First-principles data

- orthorhombic SrCrZr₂N₄ in Cmcm: r²SCAN d_NN(Cr–N) 1.86 Å, d_NN(Zr–N) 2.12 Å, d_NN(Sr–N) 2.63 Å
- Ba2ZnTe2F2 in P-4m2: r2SCAN+rVV10 d_NN(Ba–F) 2.65 Å, d_NN(Zn–Te) 2.68 Å
- orthorhombic Ba₃H₅Br in Cmcm: r²SCAN d_NN(Ba–H) 2.60 Å, d_NN(Ba–Br) 3.44 Å
- orthorhombic AgHgSeCl in Pbam: r2SCAN+rVV10 d_NN(Hg–Se) 2.49 Å, d_NN(Ag–Cl) 2.52 Å
- monoclinic Rb₃TmY₂Se₆ in C2/m: r2SCAN+rVV10 d_NN(Tm–Se) 2.84 Å, d_NN(Y–Se) 2.88 Å, d_NN(Rb–Se) 3.39 Å
- orthorhombic Ca₂NiRhGa in Imm2: r²SCAN d_NN(Ni–Ga) 2.44 Å, d_NN(Rh–Ga) 2.49 Å, d_NN(Ca–Rh) 2.98 Å
- orthorhombic K₂RuONBr₅ in Pnma: r2SCAN+rVV10 d_NN(O–N) 1.14 Å, d_NN(Ru–N) 1.72 Å, d_NN(Ru–Br) 2.53 Å, d_NN(K–Br) 3.37 Å
- monoclinic K₃NdTb₂S₆ in C2/m: r2SCAN+rVV10 d_NN(Tb–S) 2.77 Å, d_NN(Nd–S) 2.84 Å, d_NN(K–S) 3.14 Å
- Sc4CCl6 in Pbam: r²SCAN d_NN(Sc–C) 2.26 Å, d_NN(Sc–Cl) 2.55 Å
- orthorhombic Ba₃SrBi₂S in Immm: r2SCAN+rVV10 d_NN(Sr–S) 2.78 Å, d_NN(Ba–S) 2.88 Å, d_NN(Ba–Bi) 3.52 Å
- monoclinic TlSbO₂ in C2/c: r2SCAN+rVV10 d_NN(Sb–O) 2.01 Å, d_NN(Tl–O) 2.59 Å
- Pd3Pt4Al2 in C2/m: r²SCAN d_NN(Pd–Al) 2.68 Å, d_NN(Pd–Pt) 2.70 Å, d_NN(Pt–Al) 2.70 Å
- cubic Mg₃Ni₂₀B₆ in Fm3̄m: r²SCAN d_NN(Ni–B) 2.07 Å, d_NN(Mg–Ni) 2.45 Å
- orthorhombic Sc₂Ni₃Ge₄ in Cmce: r²SCAN d_NN(Ni–Ge) 2.36 Å, d_NN(Sc–Ge) 2.84 Å
- MgAu6 in P4/mmm: r²SCAN shortest Au–Au distance 2.82 Å, d_NN(Mg–Au) 2.84 Å
- hexagonal TaVGe in P6̄2m: r²SCAN d_NN(V–Ge) 2.45 Å, d_NN(Ta–Ge) 2.69 Å